Calculated properties

crystal; symmetry; functional; result
C16H11Cl2CuN3O2; P-1, #2; r2SCAN+rVV10; "shortest C–H distance 1.08 Å; shortest C–O distance 1.21 Å; shortest C–N distance 1.33 Å; nearest-neighbour C–C distance 1.38 Å; shortest Cu–N distance 1.98 Å; shortest Cu–Cl distance 2.23 Å"
UCoBaS3; Cmcm, #63; r²SCAN; "shortest Co–S distance 2.32 Å; shortest U–S distance 2.71 Å; shortest Ba–S distance 3.16 Å"
Hf2InAl; P4/mmm; r²SCAN; "shortest Hf–Al distance 2.93 Å; nearest-neighbour In–In distance 3.03 Å"
FeCu3Rb2F12; C2/m, #12; r2SCAN+U; "shortest Cu–F distance 1.89 Å; shortest Fe–F distance 1.90 Å; shortest Rb–F distance 2.89 Å"
NaGeAsSe3; P21/m, #11; r2SCAN+rVV10; "shortest Ge–Se distance 2.51 Å; shortest As–Se distance 2.68 Å; shortest Na–Se distance 2.92 Å"
AlAuY2; P4/mmm, #123; r²SCAN; "shortest Y–Al distance 3.13 Å; shortest Y–Au distance 3.13 Å"
Mg3Au2Zn; P4/mmm; r²SCAN; "shortest Mg–Au distance 2.80 Å; shortest Mg–Zn distance 2.85 Å"
LiPbP3O9; P-1; r²SCAN; "shortest P–O distance 1.48 Å; shortest Li–O distance 1.97 Å; shortest Pb–O distance 2.51 Å"
SnAuNb3; P21/m, #11; r²SCAN; "nearest-neighbour Nb–Nb distance 2.82 Å; nearest-neighbour Au–Au distance 2.85 Å; shortest Nb–Sn distance 2.89 Å"
Al2CoTa3N; Fd-3m, #227; r²SCAN; "shortest Ta–N distance 2.16 Å; shortest Co–Al distance 2.48 Å"
Zr6C5; P3112; r²SCAN; shortest Zr–C distance 2.25 Å
In5YI8; C2, #5; r2SCAN+rVV10; "shortest Y–I distance 3.04 Å; shortest In–I distance 3.19 Å"
AlGa3Pd4Sr2; P-4m2, #115; r²SCAN; "shortest Pd–Ga distance 2.53 Å; shortest Pd–Al distance 2.57 Å; shortest Sr–Pd distance 3.32 Å"
Ba8PdZn2; C2/m; r²SCAN; "shortest Ba–Pd distance 3.35 Å; shortest Ba–Zn distance 3.36 Å"
ErEuLiS3; C2/m, #12; r²SCAN; "shortest Li–S distance 2.46 Å; shortest Er–S distance 2.68 Å; shortest Eu–S distance 2.93 Å"
C22H34O4; P-1, #2; r2SCAN+rVV10; "shortest H–O distance 0.98 Å; shortest C–H distance 1.08 Å; nearest-neighbour C–C distance 1.33 Å; shortest C–O distance 1.43 Å"
Ta2AlTe4; P21/c, #14; r2SCAN+rVV10; "shortest Al–Te distance 2.72 Å; shortest Ta–Te distance 2.81 Å"
IrPTe; P21/c, #14; r²SCAN; "shortest Ir–P distance 2.36 Å; shortest P–Te distance 2.56 Å"
ScHfRh4Si2; Amm2; r²SCAN; "shortest Rh–Si distance 2.42 Å; shortest Hf–Rh distance 2.79 Å; shortest Sc–Rh distance 2.79 Å"
AgInHfTe3; Cmcm; r2SCAN+rVV10; "shortest Ag–Te distance 2.72 Å; shortest Hf–Te distance 2.93 Å; shortest In–Te distance 3.34 Å"
IrYGe; P-62m, #189; r²SCAN; "shortest Ir–Ge distance 2.59 Å; shortest Y–Ge distance 2.87 Å"
LiBa4Mo2N7; P2/c; r²SCAN; "shortest Mo–N distance 1.82 Å; shortest Li–N distance 1.96 Å; shortest Ba–N distance 2.70 Å"
LaFe5Ga7; Imm2; r²SCAN; "nearest-neighbour Fe–Fe distance 2.53 Å; shortest Fe–Ga distance 2.53 Å; shortest La–Ga distance 2.97 Å"
YPbRbO3; P21/m, #11; r2SCAN+rVV10; "shortest Pb–O distance 2.23 Å; shortest Y–O distance 2.28 Å; shortest Rb–O distance 2.86 Å"
Al10Ir2Ca; Cmcm, #63; r²SCAN; "shortest Ir–Al distance 2.57 Å; nearest-neighbour Al–Al distance 2.66 Å; shortest Ca–Al distance 3.14 Å"
CrCo3N4; I-42m, #121; r²SCAN; "shortest Cr–N distance 1.80 Å; shortest Co–N distance 1.88 Å"
NbCr3Cu2S8; Pmna, #53; r²SCAN; "shortest Cu–S distance 2.24 Å; shortest Cr–S distance 2.39 Å; shortest Nb–S distance 2.46 Å"
MnPd5As; P4/mmm; r²SCAN; "shortest Pd–As distance 2.49 Å; shortest Mn–Pd distance 2.79 Å; nearest-neighbour Pd–Pd distance 2.79 Å"
ZnAuSc; P-62m, #189; r²SCAN; "shortest Au–Zn distance 2.65 Å; shortest Sc–Au distance 2.84 Å"
Zr10NiSnSb4; I422; r²SCAN; "shortest Ni–Sn distance 2.77 Å; nearest-neighbour Zr–Zr distance 2.77 Å; shortest Zr–Ni distance 2.88 Å; shortest Zr–Sb distance 2.92 Å"
Ga2FeTa3Hf3; P-62m, #189; r²SCAN; "shortest Ta–Fe distance 2.47 Å; shortest Hf–Ga distance 2.81 Å"
Rh8Ca3Sr; R3m, #160; r²SCAN; "nearest-neighbour Rh–Rh distance 2.65 Å; shortest Ca–Rh distance 3.08 Å; shortest Sr–Rh distance 3.13 Å"